At the HSE06 level, TiSiO4 in I-4 (-1% biaxial strain in the (001) plane) shows a calculated smallest valence-to-conduction band gap at the same k-point of 6.119 eV. According to SCAN+rVV10, Pb4S3Se in P4/mmm has a calculated smallest valence-to-conduction band gap at the same k-point of 0.441 eV. According to MGGAC, zinc-blende InP in F-43m has a calculated smallest valence-to-conduction band gap at the same k-point of 1.778 eV. Experimentally, it has a band gap of 1.35 eV (cubic (-43m)). According to AM05, In2BP3 in I-4m2, tetragonal (-1.5% axial strain in the [001] direction) has a calculated smallest valence-to-conduction band gap at the same k-point of 0.374 eV. According to DSH+SOC, NaPbIrH6 in P3m1 has a calculated smallest valence-to-conduction band gap at the same k-point of 3.544 eV. According to HSE06, lime (CaO) (-0.8% axial strain in the [110] direction) has a calculated smallest valence-to-conduction band gap at the same k-point of 5.710 eV. Experimentally, unstrained CaO (NaCl type, Fm-3m) has a smallest direct gap of 6.88 eV (single crystal, 2 K, direct gap at X point). According to LDA, NaLiTa2S4 in P-3m1 has a calculated smallest valence-to-conduction band gap at the same k-point of 1.467 eV. According to HSE06, AgZnSbO4 in I-4, tetragonal has a calculated smallest valence-to-conduction band gap at the same k-point of 2.287 eV. At the HSE06 level, K2TlInI4 in P2/m shows a calculated smallest valence-to-conduction band gap at the same k-point of 3.343 eV. At the r²SCAN+rVV10 level, Ba4SnSiSe8 in Pm, monoclinic shows a calculated smallest valence-to-conduction band gap at the same k-point of 1.956 eV. At the vdW-DF3-opt2 level, Be2SSe in P-4m2, tetragonal (under biaxial strain of +2% in the (100) plane) shows a calculated smallest valence-to-conduction band gap at the same k-point of 2.662 eV. According to SOGGA11, WO3 in Pnma, orthorhombic (remark: doubtful) has a calculated smallest valence-to-conduction band gap at the same k-point of 0.872 eV. Experimentally, WO3 (P21/c) has a smallest direct gap of 3.5 eV (direct optical gap, photoelectrochemical).